copper disulphide (CuS2) (space group R-3m, no. 166), neutral S-on-Cu antisite, periodic cell with 24 atoms by r2SCAN -> average nearest-neighbor outward relaxation at the defect site 0.123 Å, displacement d_max of the most displaced host atom 0.131 Å
intermetallic CaIr2Zn4 (101) (space group I4/mmm, no. 139), t_film = 8.2 Å by HSE06 (remark: doubtful: it includes the strain energy of another functional's geometry) -> surface formation energy 1.4 J m-2